Crystal  Space group  System  Theory  Result
Hf2ZrRhAu2Al3 (010) surface  Amm2, no. 38  17.4 Å film  r2SCAN meta-GGA  mean nearest-neighbor separation 2.621 angstrom; film thickness t from the outermost nuclear positions 15.94 angstrom; minimum nearest-neighbour distance 2.495 angstrom
dysprosium cobalt germanide (DyCo2Ge2)  I4/mmm, no. 139  (100) face, 3.9 Å film  DFT (PBEsol)  mean nearest-neighbor separation 2.392 angstrom; film thickness t from the outermost nuclear positions 2.749 angstrom; minimum nearest-neighbour distance 2.328 angstrom
Mg2CdSe2Te  Cmc21  (100) surface, 6.5 Å film  HSE06 hybrid DFT  mean nearest-neighbor separation 2.561 angstrom; film thickness t from the outermost nuclear positions 4.768 angstrom; minimum nearest-neighbour distance 2.486 angstrom
lanthanum platinum phosphide (La3Pt3P2)  -  thin film exposing the (001) face, about 8 Å thick (on the ordered crystal's own axes), with Pd for the outermost Pt  DFT (PBEsol)  mean nearest-neighbor separation 2.636 angstrom; thickness excluding van der Waals radii 5.922 angstrom; nearest-neighbour separation between a substitutional atom and the host film 2.306 angstrom
HfSi2 (hafnium disilicide)  -  thin film exposing the (0001) face, about 11 Å thick, with Zr for the outermost Hf  DFT (PBEsol)  mean nearest-neighbor separation 2.596 angstrom; thickness excluding van der Waals radii 9.179 angstrom; nearest-neighbour separation between a substitutional atom and the host film 2.728 angstrom
Zn2Al7 intermetallic  P-31m, no. 162  (10-10) face, 12.7 Å film  r2SCAN meta-GGA  mean nearest-neighbor separation 2.742 angstrom; film thickness t from the outermost nuclear positions 11.15 angstrom; minimum nearest-neighbour distance 2.688 angstrom
Rh2Pt5  C2/m  (100) surface, 8.6 Å film  r2SCAN meta-GGA  mean nearest-neighbor separation 2.659 angstrom; film thickness t from the outermost nuclear positions 7.645 angstrom; minimum nearest-neighbour distance 2.598 angstrom
Ni5In intermetallic  Cmmm, no. 65  (100) face, 7.3 Å film  DFT (PBEsol)  mean nearest-neighbor separation 2.423 angstrom; film thickness t from the outermost nuclear positions 6.039 angstrom; minimum nearest-neighbour distance 2.349 angstrom